| crystal | symmetry | system | functional | remark | result |
|---|---|---|---|---|---|
| ordered Hg0.25Zn0.75Se | Pmn21 | C incorporated on the Se sublattice | the study of a defect (r2SCAN+rVV10, against HSE06's band edges) | - | defect's formation energy in mid-gap, under the growth that favours it 4.74 eV; defect's formation energy in mid-gap on its cheapest site, under the growth that favours it 4.74 eV |
| BN3Zr4(201) slab | Cmmm | - | r²SCAN | on (201), next to B and Zr | barrier to splitting gaseous H2 in r2SCAN 0.091 eV; barrier to splitting adsorbed H2 in r2SCAN 0.28 eV; transition-state energy for splitting H2 in r2SCAN 0.09 eV; energy of H2's fragments side by side in r2SCAN -0.31 eV |
| AsSeTe | C2/m | - | rev-vdW-DF2 | - | volume 28 Å³ per atom |
| ordered In0.25Al0.75Sb | P-43m | - | r²SCAN | - | density 4.61 g/cm³; energy above competing phases 7 meV/atom; cohesive energy 3.17 eV/atom |
| FeGa2Hf6(11-20) slab | P-62m | - | r²SCAN | - | surface energy 1.9 J/m² |
| Al3Ga28LaO48 | P1 | - | r2SCANh | - | formation energy -2.2 eV per atom |
| langbeinite-type Ba2O12Si3Zr2(100) slab | - | - | r²SCAN | - | surface energy 1.3 J/m² |
| O10SrV4 | P-1 | - | HSE06 | - | volume 13 Å³ per atom |
| AlN3SiSr | Cc | - | DD-r2SCANH with spin-orbit coupling | - | excess of the least direct gap over the band gap by DD-r2SCANH 0.10 eV |
| Pd3W | I4/mmm | - | r²SCAN | - | calculated band gap 0.0 eV |
| farringtonite-type Co2MgO8P2 | - | - | r²SCAN | - | elongation of the equilibrium shape 1.31; mean surface energy of the equilibrium shape 0.734 J/m²; formation energy of a 5 nm particle -2.149 eV per atom |
| FeO6PdSr2 | R-3 | - | r²SCAN | - | shear modulus 40 GPa; Young's modulus 110 GPa |
| Fe4O5 | Cmcm | - | r²SCAN | - | flatness of the equilibrium shape 1.144 |
| Be2CuGaTe4 | I-42m | - | HSE06 | - | calculated least direct gap 2.30 eV |
| In5Se7Tl | P21/m | temperature: 300, doping: 20 | r2SCAN's bands with HSE06's correction to the gap (with spin-orbit coupling) | - | calculated band gap with spin-orbit coupling, negative for an overlap 0.76 eV |
| GeSnTh(131) slab | Cmcm | - | r2SCAN+rVV10 | - | surface energy 1.2 J/m² |
| Ba3F2In2O5 | I4/mmm | - | r2SCAN+rVV10 | - | bulk modulus 102 GPa |
| GaNi6Zn5 | P2/m | - | r²SCAN | - | shear modulus 73 GPa; Young's modulus 191 GPa |
| AgMg2Pd(110) slab | P4/mmm | - | r²SCAN | - | work function 4.1 eV |
| InSTb3 | Pnma | - | r2SCAN+rVV10 | - | bulk modulus 70 GPa |
| Ag2BeGeSe4 | I-42m | - | r2SCAN+rVV10 | - | volume 23 Å³ per atom |
| Cu3GaSe4 | I-42m | (102) surface | r²SCAN | - | surface energy 0.5 J/m² |
| La2PTe(10-14) slab | R-3m | - | r²SCAN | - | surface energy 0.6 J/m² |
| Y2Hf2N3 | C2/m | - | r²SCAN | - | formation energy -1.7 eV per atom |
| NiCuAl | P-3m1 | - | r²SCAN | - | density 7.04 g/cm³; energy above competing phases 71 meV/atom; cohesive energy 4.43 eV/atom; states at Fermi level 0.39 per eV per atom |
| ScZrMnCo3 | R3m | - | r²SCAN | - | bulk modulus 131 GPa |
| Fe2Ge7Lu3 | Cmmm | - | r²SCAN | - | volume 18 Å³ per atom |
| N5Ti8 | R-3m | neutral N monovacancy | r²SCAN | - | change of the net moment by a vacancy 0.00 μB |
| InS6Sc4 | Cmcm | - | r2SCAN+rVV10 | - | magnetic moment 0.0 μB per atom |
| AuZn5 | P-62m | - | r²SCAN | - | formation energy -0.1 eV per atom |
| Cl6GdNa2Tl | R-3 | - | r²SCAN | the magnetic order is undecided | magnetic moment 0.7 μB per atom |
| La2FeO5 | P21/c | - | HSE06 | - | volume 15 Å³ per atom |